Fm-3m Pt(100) on R-3m LaCuO2(01-12) by r2SCAN+rVV10 -> smallest cross-interface atomic separation 2.12 Å, interface dipole potential 2.24 eV
2D heterostructure CF/WTeS by HSE06 with r2SCAN's spin-orbit shift -> theoretical E_g(WTeS) 1.65 eV, theoretical E_g(CF) 4.91 eV
PrHg(100)/cubic SrZrO₃(100) stack by r2SCAN+rVV10 (remark: this method failed a lab check: work of separation) -> work of separation 1.93 J/m²
film of CuSe₂(010) on Cu₂ZnGeSe₄(103) by r2SCAN+rVV10 with HSE06 band edges (remark: this method failed a lab check: a barrier's change between two metals on one substrate) -> Schottky barrier height for electrons 0.403 eV, Schottky barrier height for holes 0.392 eV
WSi₂(101)/PdCoO₂(0001) stack, fit 2 by r2SCAN+rVV10 -> work of separation 5.09 J/m², smallest cross-interface atomic separation 2.15 Å, contact potential difference Φ(WSi₂) − Φ(PdCoO₂) 0.675 eV
BaWO₄(001)/Mo(110) interface by r2SCAN+rVV10 -> film–substrate separation 1.47 Å
SrN₆(011) on top of orthorhombic SrZrO₃(001) by r2SCAN+rVV10 with HSE06 band edges -> valence band discontinuity ΔE_v (positive if higher in SrN₆) 0.366 eV, conduction band discontinuity ΔE_c (positive if higher in SrN₆) -0.0238 eV
Cc Ga2Se3(010) on P42/mnm MgF2(100) by r2SCAN+rVV10 with HSE06 band edges -> valence band discontinuity ΔE_v (positive if higher in Ga₂Se₃) 5.87 eV, conduction band discontinuity ΔE_c (positive if higher in Ga₂Se₃) -1.70 eV